First-principles data

rhombohedral Y2RuTe in R-3m, rhombohedral by SevenNet-0 (machine-learned potential) -> ΔHf -0.75 eV atom⁻¹